Computed values

Crystal, Functional, Remark, Result
the gas-phase reaction [Sn(OiPr)2]2 → 2 Sn(OiPr)2, PBE0-D3(BJ), not checked against measurements, reaction enthalpy for dissociation at 298 K 163.1 kJ mol⁻¹; ΔS of reaction at T = 298 K and p = 1 bar 235 J/(mol K)
gas-phase reaction [Y(OMe)3]2 → 2 Y(OMe)3, r²SCAN-D4//PBE0-D3(BJ), not checked against measurements, reaction enthalpy for dissociation at 298 K 247.3 kJ mol⁻¹
gas-phase reaction [TiBr4]2 → 2 TiBr4, CCSD(T)//PBE0-D3(BJ), not checked against measurements; the dimer is a loose pair, reaction enthalpy for dissociation at 298 K 15.9 kJ mol⁻¹
gas-phase reaction [BMe2(OtBu)]2 → 2 BMe2(OtBu), r²SCAN-D4//PBE0-D3(BJ), not checked against measurements, reaction enthalpy for dissociation at 298 K 14.1 kJ mol⁻¹